Crystal, Symmetry, Case, Theory, Remark, Transition-state energy ETS for dissociative adsorption of H2O (r²SCAN) [eV]
MoB3, R-3m, (01-12) surface, r2SCAN, "on (01−12), O nearest to B and Mo, H to B, at a higher saddle than the lowest, with the bond at 1.13 Å", -0.591
UNi4Pt, F-43m, (110) face, r2SCAN, "on (110), O next to U, H to Ni and U, at a higher saddle than the lowest, with the bond at 1.32 Å", -0.397
Hf5Zr3N2, C2/m, (20-1) face, r2SCAN, "on (20−1), next to Hf, at a higher saddle than the lowest, with the bond at 1.13 Å", -0.975
tetragonal dimanganese boride, I4/mcm, (211) face, r2SCAN, "on (211), next to Mn, at a higher saddle than the lowest, with the bond at 1.34 Å", -0.113